Computed values

Ta3V4C5As3 (P3m1, trigonal) by r2SCAN → maximum on-site magnetic moment 0.46 μB, magnetisation μ0M 0.00 T, magnitude of the spin polarization at the Fermi level 0.00 %, lowest energy among non-FM spin configurations, referenced to FM -6 meV per magnetic atom
potassium selenide (KSe2) (Fmmm, orthorhombic) by r2SCAN+rVV10 (remark: the magnetic order is undecided) → maximum on-site magnetic moment 0.07 μB, magnetisation μ0M 0.01 T, magnitude of the spin polarization at the Fermi level 52 %, lowest energy among non-FM spin configurations, referenced to FM 1.4 meV per magnetic atom
Sr7In3O2 (Cmmm) by r2SCAN (remark: the magnetic order is undecided) → maximum on-site magnetic moment 0.10 μB, magnetisation μ0M 0.01 T, magnitude of the spin polarization at the Fermi level 12 %
CoP (P21/c) by r2SCAN (remark: the magnetic order is undecided) → maximum on-site magnetic moment 0.08 μB, magnetisation μ0M 0.02 T, magnitude of the spin polarization at the Fermi level 7 %, lowest energy among non-FM spin configurations, referenced to FM 0.2 meV per magnetic atom
zinc iron oxide (Zn2Fe7O12) (I41/amd, tetragonal) by r2SCAN+U → maximum on-site magnetic moment 4.02 μB, magnetisation μ0M 1.33 T, lowest energy among non-FM spin configurations, referenced to FM -45 meV per magnetic atom
niobium bromide (NbBr3) (Pmmn, orthorhombic) by r2SCAN+rVV10 → maximum on-site magnetic moment 0.59 μB, magnetisation μ0M 0.00 T, lowest energy among non-FM spin configurations, referenced to FM -8 meV per magnetic atom
La-Ti compound La23Ti (P63/mcm, hexagonal) by r2SCAN → maximum on-site magnetic moment 2.16 μB, magnetisation μ0M 0.00 T, magnitude of the spin polarization at the Fermi level 0.00 %, lowest energy among non-FM spin configurations, referenced to FM -318.1 meV per magnetic atom
cesium rubidium tantalum oxide (Cs3RbTaO4) (Ima2, orthorhombic) by r2SCAN+rVV10 (remark: the magnetic order is undecided) → maximum on-site magnetic moment 0.02 μB, magnetisation μ0M 0.02 T, magnitude of the spin polarization at the Fermi level 25 %
nickel hafnium oxide (NiHfO3) (R3c, rhombohedral) by PBEsol → maximum on-site magnetic moment 1.39 μB, magnetisation μ0M 0.00 T, lowest energy among non-FM spin configurations, referenced to FM -65 meV per magnetic atom
Ag2TiNbSe4 (Cm) by r2SCAN+rVV10 (remark: the magnetic order is undecided) → maximum on-site magnetic moment 0.78 μB, magnetisation μ0M 0.07 T, magnitude of the spin polarization at the Fermi level 81 %, lowest energy among non-FM spin configurations, referenced to FM 2 meV per magnetic atom
Ba4CaSi2Sb (I4/mcm, tetragonal) by r2SCAN (remark: the magnetic order is undecided) → maximum on-site magnetic moment 0.05 μB, magnetisation μ0M 0.03 T, magnitude of the spin polarization at the Fermi level 51 %
copper magnesium nickel oxide (CuMg15Ni16O32) (I4/mmm, tetragonal) by r2SCAN+U (remark: the magnetic order is undecided) → maximum on-site magnetic moment 1.65 μB, magnetisation μ0M 0.02 T, lowest energy among non-FM spin configurations, referenced to FM -119 meV per magnetic atom
Sc6IrO12 (R-3) by r2SCAN (remark: the magnetic order is undecided) → maximum on-site magnetic moment 1.20 μB, magnetisation μ0M 0.16 T, lowest energy among non-FM spin configurations, referenced to FM -5 meV per magnetic atom
copper aluminum oxide (CuAl3O6) (C2, monoclinic) by r2SCAN+U → maximum on-site magnetic moment 0.99 μB, magnetisation μ0M 0.00 T, lowest energy among non-FM spin configurations, referenced to FM -24 meV per magnetic atom
magnesium molybdenum oxide (Mg11Mo12O48) (C2/m, monoclinic) by r2SCAN+U → maximum on-site magnetic moment 0.52 μB, magnetisation μ0M 0.00 T, lowest energy among non-FM spin configurations, referenced to FM -1.3 meV per magnetic atom
BaLa2Sc2Si2S (P4/nmm, tetragonal) by r2SCAN (remark: the magnetic order is undecided) → maximum on-site magnetic moment 0.28 μB, magnetisation μ0M 0.08 T, magnitude of the spin polarization at the Fermi level 55 %, lowest energy among non-FM spin configurations, referenced to FM 0.0 meV per magnetic atom